According to r2SCAN+SOC, UO2 (uranium dioxide) (space group Fm-3m, cubic) (remark: doubtful) has an electronic DOS in a window of about ±0.4 eV centered on the Fermi energy of 1.176 states/eV per atom.